crystal  space group  method  result
Tl2InI3  Immm  r2SCAN+rVV10 shifted to the HSE06 gap  calculated onset–gap separation (E<sub>onset</sub> − E<sub>gap</sub>) 0.08 eV; E<sub>onset</sub> (direct absorption, α = 10/μm) 2.97 eV; direct optical absorption coefficient α at λ = 589 nm 0.23 per μm; η<sub>max</sub> of an ideal 0.5 μm thick solar cell (direct transitions only) 17.8 %
CsOsHBr<sub>6</sub>  P-1, triclinic  r2SCAN+rVV10 shifted to the HSE06 gap  calculated onset–gap separation (E<sub>onset</sub> − E<sub>gap</sub>) 0.06 eV; E<sub>onset</sub> (direct absorption, α = 10/μm) 1.65 eV; direct optical absorption coefficient α at λ = 589 nm 5.3 per μm; η<sub>max</sub> of an ideal 0.5 μm thick solar cell (direct transitions only) 30.1 %
CuTe<sub>2</sub>Cl  P2<sub>1</sub>/c, monoclinic  r2SCAN+rVV10 shifted to the HSE06 gap  calculated onset–gap separation (E<sub>onset</sub> − E<sub>gap</sub>) 0.41 eV; E<sub>onset</sub> (direct absorption, α = 10/μm) 1.73 eV; direct optical absorption coefficient α at λ = 589 nm 21 per μm; η<sub>max</sub> of an ideal 0.5 μm thick solar cell (direct transitions only) 21.0 %
KAuBr2Cl2  C2/c  r2SCAN+rVV10 shifted to the HSE06 gap  calculated onset–gap separation (E<sub>onset</sub> − E<sub>gap</sub>) 0.11 eV; E<sub>onset</sub> (direct absorption, α = 10/μm) 2.45 eV; direct optical absorption coefficient α at λ = 589 nm 0.00 per μm; η<sub>max</sub> of an ideal 0.5 μm thick solar cell (direct transitions only) 13.0 %
Ca<sub>2</sub>TaWN<sub>5</sub>  Cmc2<sub>1</sub>, orthorhombic  r2SCAN shifted to the HSE06 gap  calculated onset–gap separation (E<sub>onset</sub> − E<sub>gap</sub>) 0.14 eV; E<sub>onset</sub> (direct absorption, α = 10/μm) 2.95 eV; direct optical absorption coefficient α at λ = 589 nm 0.00 per μm; η<sub>max</sub> of an ideal 0.5 μm thick solar cell (direct transitions only) 7.6 %
K4Al2Nb11O20F  I4/mmm  r2SCAN shifted to the HSE06 gap  calculated onset–gap separation (E<sub>onset</sub> − E<sub>gap</sub>) 0.07 eV; E<sub>onset</sub> (direct absorption, α = 10/μm) 1.34 eV; direct optical absorption coefficient α at λ = 589 nm 16 per μm; η<sub>max</sub> of an ideal 0.5 μm thick solar cell (direct transitions only) 30.7 %
AgPdIO<sub>6</sub>  P-31c, trigonal  r2SCAN shifted to the HSE06 gap  calculated onset–gap separation (E<sub>onset</sub> − E<sub>gap</sub>) 0.17 eV; E<sub>onset</sub> (direct absorption, α = 10/μm) 2.15 eV; direct optical absorption coefficient α at λ = 589 nm 0.00 per μm; η<sub>max</sub> of an ideal 0.5 μm thick solar cell (direct transitions only) 18.4 %
CrV<sub>4</sub>S<sub>8</sub>  P6<sub>3</sub>/mmc, hexagonal  r2SCAN shifted to the HSE06 gap  calculated onset–gap separation (E<sub>onset</sub> − E<sub>gap</sub>) 0.01 eV; E<sub>onset</sub> (direct absorption, α = 10/μm) 1.06 eV; direct optical absorption coefficient α at λ = 589 nm 36 per μm; η<sub>max</sub> of an ideal 0.5 μm thick solar cell (direct transitions only) 30.8 %
C<sub>7</sub>H<sub>5</sub>N<sub>5</sub>O<sub>3</sub>  Pnma, orthorhombic  r2SCAN+rVV10 shifted to the HSE06 gap  calculated onset–gap separation (E<sub>onset</sub> − E<sub>gap</sub>) 0.00 eV; E<sub>onset</sub> (direct absorption, α = 10/μm) 2.52 eV; direct optical absorption coefficient α at λ = 589 nm 0.00 per μm; η<sub>max</sub> of an ideal 0.5 μm thick solar cell (direct transitions only) 13.2 %
HgTiI<sub>3</sub>  P-6c2, hexagonal  r2SCAN+U+rVV10 shifted to the HSE06 gap  calculated onset–gap separation (E<sub>onset</sub> − E<sub>gap</sub>) 0.15 eV; E<sub>onset</sub> (direct absorption, α = 10/μm) 1.98 eV; direct optical absorption coefficient α at λ = 589 nm 10 per μm; η<sub>max</sub> of an ideal 0.5 μm thick solar cell (direct transitions only) 27.3 %
InCr<sub>3</sub>Se<sub>3</sub>  P6<sub>3</sub>/m, hexagonal  r2SCAN shifted to the HSE06 gap  calculated onset–gap separation (E<sub>onset</sub> − E<sub>gap</sub>) 0.04 eV; E<sub>onset</sub> (direct absorption, α = 10/μm) 1.72 eV; direct optical absorption coefficient α at λ = 589 nm 21 per μm; η<sub>max</sub> of an ideal 0.5 μm thick solar cell (direct transitions only) 31.7 %
Ce<sub>2</sub>NiF<sub>10</sub>·8H<sub>2</sub>O  P2<sub>1</sub>/c, monoclinic  r2SCAN+U+rVV10 shifted to the HSE06 gap  calculated onset–gap separation (E<sub>onset</sub> − E<sub>gap</sub>) 0.19 eV; E<sub>onset</sub> (direct absorption, α = 10/μm) 4.08 eV; direct optical absorption coefficient α at λ = 589 nm 0.00 per μm; η<sub>max</sub> of an ideal 0.5 μm thick solar cell (direct transitions only) 10.8 %
KTlOsF<sub>6</sub>  C2, monoclinic  r2SCAN shifted to the HSE06 gap  calculated onset–gap separation (E<sub>onset</sub> − E<sub>gap</sub>) 0.08 eV; E<sub>onset</sub> (direct absorption, α = 10/μm) 5.62 eV; direct optical absorption coefficient α at λ = 589 nm 0.00 per μm; η<sub>max</sub> of an ideal 0.5 μm thick solar cell (direct transitions only) 3.8 %
Bi<sub>3</sub>GaSe<sub>6</sub>  Cmc2<sub>1</sub>, orthorhombic  r2SCAN+rVV10 shifted to the HSE06 gap  calculated onset–gap separation (E<sub>onset</sub> − E<sub>gap</sub>) 0.38 eV; E<sub>onset</sub> (direct absorption, α = 10/μm) 1.90 eV; direct optical absorption coefficient α at λ = 589 nm 24 per μm; η<sub>max</sub> of an ideal 0.5 μm thick solar cell (direct transitions only) 20.6 %
K<sub>3</sub>LaNp<sub>2</sub>Te<sub>6</sub>  C2/m, monoclinic  r2SCAN+rVV10 shifted to the HSE06 gap  calculated onset–gap separation (E<sub>onset</sub> − E<sub>gap</sub>) 0.48 eV; E<sub>onset</sub> (direct absorption, α = 10/μm) 2.28 eV; direct optical absorption coefficient α at λ = 589 nm 5.2 per μm; η<sub>max</sub> of an ideal 0.5 μm thick solar cell (direct transitions only) 16.3 %
Tl<sub>2</sub>MoI<sub>2</sub>Cl<sub>4</sub>  C2/m, monoclinic  r2SCAN+U+rVV10 shifted to the HSE06 gap  calculated onset–gap separation (E<sub>onset</sub> − E<sub>gap</sub>) 0.66 eV; E<sub>onset</sub> (direct absorption, α = 10/μm) 2.86 eV; direct optical absorption coefficient α at λ = 589 nm 1.0 per μm; η<sub>max</sub> of an ideal 0.5 μm thick solar cell (direct transitions only) 12.8 %
Sr<sub>2</sub>PbUS<sub>6</sub>  R3, rhombohedral  r2SCAN shifted to the HSE06 gap + SOC  calculated onset–gap separation (E<sub>onset</sub> − E<sub>gap</sub>) 0.26 eV; E<sub>onset</sub> (direct absorption, α = 10/μm) 2.20 eV; direct optical absorption coefficient α at λ = 589 nm 6.4 per μm; η<sub>max</sub> of an ideal 0.5 μm thick solar cell (direct transitions only) 24.3 %
Na<sub>2</sub>CaIrCl<sub>8</sub>  P2/m, monoclinic  r2SCAN+rVV10 shifted to the HSE06 gap  calculated onset–gap separation (E<sub>onset</sub> − E<sub>gap</sub>) 0.28 eV; E<sub>onset</sub> (direct absorption, α = 10/μm) 1.79 eV; η<sub>max</sub> of an ideal 0.5 μm thick solar cell (direct transitions only) 24.8 %
NbS<sub>2</sub>I<sub>2</sub>  P-1, triclinic  r2SCAN+rVV10 shifted to the HSE06 gap  calculated onset–gap separation (E<sub>onset</sub> − E<sub>gap</sub>) 0.32 eV; E<sub>onset</sub> (direct absorption, α = 10/μm) 3.19 eV; direct optical absorption coefficient α at λ = 589 nm 0.00 per μm; η<sub>max</sub> of an ideal 0.5 μm thick solar cell (direct transitions only) 11.3 %
ZnFeSnO4  P4122  r2SCAN+U shifted to the HSE06 gap  calculated onset–gap separation (E<sub>onset</sub> − E<sub>gap</sub>) 1.80 eV; E<sub>onset</sub> (direct absorption, α = 10/μm) 3.93 eV; direct optical absorption coefficient α at λ = 589 nm 0.17 per μm; η<sub>max</sub> of an ideal 0.5 μm thick solar cell (direct transitions only) 5.7 %
K<sub>4</sub>Mg<sub>2</sub>PbSn  Amm2, orthorhombic  r2SCAN shifted to the HSE06 gap  calculated onset–gap separation (E<sub>onset</sub> − E<sub>gap</sub>) 0.40 eV; E<sub>onset</sub> (direct absorption, α = 10/μm) 1.31 eV; direct optical absorption coefficient α at λ = 589 nm 76 per μm; η<sub>max</sub> of an ideal 0.5 μm thick solar cell (direct transitions only) 2.2 %
BiMn2ScO6  R3  r2SCAN+U shifted to the HSE06 gap  calculated onset–gap separation (E<sub>onset</sub> − E<sub>gap</sub>) 0.43 eV; E<sub>onset</sub> (direct absorption, α = 10/μm) 1.81 eV; direct optical absorption coefficient α at λ = 589 nm 28 per μm; η<sub>max</sub> of an ideal 0.5 μm thick solar cell (direct transitions only) 19.3 %
BaMg<sub>2</sub>Bi<sub>2</sub>  I4/mmm, tetragonal  r2SCAN shifted to the HSE06 gap + SOC  calculated onset–gap separation (E<sub>onset</sub> − E<sub>gap</sub>) 0.53 eV; E<sub>onset</sub> (direct absorption, α = 10/μm) 1.72 eV; direct optical absorption coefficient α at λ = 589 nm 29 per μm; η<sub>max</sub> of an ideal 0.5 μm thick solar cell (direct transitions only) 0.7 %
GeSb<sub>2</sub>Te<sub>4</sub>  Pbam, orthorhombic  r2SCAN+rVV10 shifted to the HSE06 gap  calculated onset–gap separation (E<sub>onset</sub> − E<sub>gap</sub>) 0.69 eV; E<sub>onset</sub> (direct absorption, α = 10/μm) 1.20 eV; direct optical absorption coefficient α at λ = 589 nm 39 per μm; η<sub>max</sub> of an ideal 0.5 μm thick solar cell (direct transitions only) 5.3 %